First-principles data

Calculations on Br2 Mg2 Na1 P1 [P-3m1, #164] with G₀W₀@r²SCAN, before the exciton yield a computed fundamental gap from G0W0 without electron–hole interaction of 4.04 eV.